SrHfTeO6 (space group P-31c); r2SCAN; Sr RMS displacement per axis at 0 K: 0.042 angstrom; Hf RMS displacement per axis at 0 K: 0.031 angstrom; Te RMS displacement per axis at 0 K: 0.030 angstrom; O RMS displacement per axis at 0 K: 0.056 angstrom
RbSO2F (space group P21/m); r2SCAN; root-mean-square displacement of rubidium atoms along a at 298 K: 0.151 angstrom; r.m.s. amplitude of vibration of rubidium parallel to the b axis at 298 K: 0.163 angstrom; u_rms,∥c(Rb, 298 K): 0.167 angstrom; root-mean-square displacement of sulfur atoms along a at 298 K: 0.143 angstrom; r.m.s. amplitude of vibration of sulfur parallel to the b axis at 298 K: 0.171 angstrom; u_rms,∥c(S, 298 K): 0.153 angstrom
TlAgS (space group Pnma), electrons in the conduction band; HSE06 with spin–orbit coupling; thermopower at 600 K for a doping level of 1e+18 cm⁻³: -487 μV K⁻¹; thermopower at 600 K for a doping level of 1e+19 cm⁻³: -290 μV K⁻¹; thermopower at 600 K for a doping level of 1e+20 cm⁻³: -114 μV K⁻¹
beta-NaBH₄ (space group P4₂/nmc), free holes; r²SCAN with spin–orbit coupling; thermopower at 300 K for a doping level of 1e+18 cm⁻³: 669 μV K⁻¹; thermopower at 300 K for a doping level of 1e+19 cm⁻³: 471 μV K⁻¹; thermopower at 300 K for a doping level of 1e+20 cm⁻³: 278 μV K⁻¹; thermopower at 300 K for a doping level of 1e+21 cm⁻³: 119 μV K⁻¹